Calculated properties

Q: What does B2GP-PLYP-D3(BJ)//ωB97X-D3(BJ) give for the reaction CHF2CHF2(g) + e⁻ → CHF2CF2⁺(g) + H(g) + 2e⁻ (parent molecule: 1,1,2,2-tetrafluoroethane) (remark: this method's mean absolute error is over its lab check's limit)?
A: The thermochemical threshold at 0 K is 13.23 eV.

Task: estimate the r2SCAN on r2SCAN+rVV10 geometries result for a surface O atom (bonded to H, and to Si of the adsorbate; donating an H bond to O; 1.8 Å above the adsorbate-free surface's top heavy atom) beside reacted SiHCl3 (split into Cl2H2OSi (with OH from the slab, with no bond to the surface) and Cl (on Si)) on Si(100)-(2×1), with one OH and one H on each dimer, and every OH on the same side of the row (coverage 0.85 per nm²) (remark: other products may be lower).
Answer: atoms-in-molecules (AIM) charge on O in the ground state -1.47 e and q_Bader(O) with the core hole (hole charge included) -0.88 e

Task: estimate the RPBE result for the silicon–vacancy pair moving on the copper sublattice in cubic copper (space group Fm-3m) (path: the lowest for long-range travel) (remark: a rival form or path lies close; the same calculation in PBEsol missed its lab check).
Answer: ΔVm (> 0 if the migration barrier rises under compression) 2.1 Å³, strain derivative of the migration barrier for biaxial strain in the (111) plane (tensile positive), minimum over orientations -34 meV/%, strain derivative of the migration barrier for biaxial strain in the (111) plane (tensile positive), maximum over orientations -10 meV/%, lowest (signed) strain coefficient of the migration energy among orientations, under uniaxial tension along [100] -46 meV/% and highest change in migration barrier per unit tensile strain over all orientations, uniaxial stress along [100] 19 meV/%

Task: estimate the PBEsol (partly with r2SCAN force constants) + T-matrix and Boltzmann transport result for a calcium substitutional on zinc (CaZn) in rhombohedral indium gallium zinc oxide (space group R3m) (ordered structural model, uncharged defects at 1 × 10²⁶ m⁻³, orientation-averaged) (remark: the same calculation in r2SCAN missed its lab check; the real, disordered material conducts heat much less well; probably a little high, from the phonon mesh).
Answer: lattice thermal conductivity reduction at 300 K 9.1 % and additional thermal resistivity at 300 K 4.3 m K/kW

Task: estimate the harmonic transition-state theory on RPBE//rev-vdW-DF2 result for the reaction CH3CNHCH* → CH3CNCH* + H* on Ir(111).
Answer: log10(k1/s⁻¹), forward step, T = 200 °C -6.9, log10(k1/s⁻¹), forward step, T = 300 °C -3.4, log10(k1/s⁻¹), forward step, T = 400 °C -0.9 and log10(k_rev/s⁻¹) at 300 °C, per site at unit coverages 0.0

Task: estimate the RPBE//rev-vdW-DF2 result for the reaction tmm* → CH2C(CH)CH2* + H* on Al-terminated RuAl(100) (tmm: trimethylenemethane).
Answer: activation barrier relative to the adsorbed reactant 1.68 eV

Task: estimate the r2SCAN ΔSCF on r2SCAN+rVV10 geometries result for a C atom (bonded to H and 2 C) of intact adsorbed acetylacetone (enol) on uncovered (111) face of aluminum (coverage 0.91 × 10¹⁴ cm⁻²) (remark: not checked against measurements).
Answer: core-level C 1s binding-energy shift (relative to C bonded to H and 2 C in gaseous Hacac, after adding the adsorbate-free surface's work function) -1.97 eV, initial-state part of the C 1s shift (relative to C bonded to H and 2 C in gaseous Hacac, after adding the adsorbate-free surface's work function) 0.34 eV and final-state (screening) part of the C 1s shift (relative to C bonded to H and 2 C in gaseous Hacac, after adding the adsorbate-free surface's work function) -2.31 eV

Q: What does hybrid DFT (HSE06) give for a vacancy–vacancy defect pair (VO–VTi) in rutile (titanium dioxide) (charge -1, spin 1/2, about C1 symmetry, nucleus: O with 3 Ti at 1.89 to 2.07 Å, 2.84 Å from the atom with the most spin) (remark: this charge is never the stable one)?
A: The Np↑ − Np↓ in the atom's PAW sphere is 0.018 electrons.

Task: estimate the r2SCAN+rVV10 result for a slab model of the orthorhombic Pca21 HfO2 (011) surface (free-standing, 12 cation layers) (P ∥ c, 3 H2O(ads) per face and 1 H⁺ transferred (+ face → − face) per 37 Å² cell) (remark: not checked against measurements).
Answer: average Bader charge on the cations of cation plane 7, counting from the surface with positive polarization charge 2.66 e, average Bader charge on the cations of cation plane 8, counting from the surface with positive polarization charge 2.66 e, average Bader charge on the cations of cation plane 9, counting from the surface with positive polarization charge 2.66 e, average Bader charge on the cations of cation plane 10, counting from the surface with positive polarization charge 2.66 e, average Bader charge on the cations of cation plane 11, counting from the surface with positive polarization charge 2.66 e and average Bader charge on the cations of cation plane 12, counting from the surface with positive polarization charge 2.65 e

Q: What does r2SCAN ΔSCF on r2SCAN+rVV10 geometries give for a C atom (in C12H15Hf; bonded to 3 H and C; one of 2 alike) of the adsorbed product of the step O-Hf(MeCp)2(OMe)* → O-HfH(MeCp)2* + H2C=O (earlier: Hf(MeCp)2Me(OMe) binds at O-H and loses Me as CH4) on α-cristobalite SiO2(101) with 4.9 single silanols per nm² (coverage 0.61 per nm²) (remark: not checked against measurements; the product may have lower forms)?
A: The core-level C 1s binding-energy shift (relative to C bonded to 3 H and C in gaseous Hf(MeCp)2Me(OMe)) is 0.17 eV, the initial-state part of the C 1s shift (relative to C bonded to 3 H and C in gaseous Hf(MeCp)2Me(OMe)) is 0.65 eV and the final-state (screening) part of the C 1s shift (relative to C bonded to 3 H and C in gaseous Hf(MeCp)2Me(OMe)) is -0.48 eV.

Task: estimate the RPBE//r2SCAN+rVV10 result for the etch step *NH2 + *NH → *N + NH3(g) (NH3 forming from NH2 and a neighbouring NH; once the site has reacted with 3 HCl) on clean GaN(10-10) surface (computational cell spanning 0.99 nm² in the surface plane) (remark: not checked against measurements; a better way to the gas may need less; the initial surface may have a lower form).
Answer: overall activation energy (maximum energy rise from any state to any later state, desorption included) 2.92 eV

Q: What does r2SCAN+rVV10 give for one Rh atom on free-standing monolayer 1T-PtSe2 with one Se vacancy in the upper face (remark: not checked against measurements; from below, a trap on the path costs more to leave)?
A: The energy barrier for penetration through the sheet from above, measured from the landing site is 2.28 eV and the Ea for penetration of the sheet from below, from the landing site is 0.86 eV.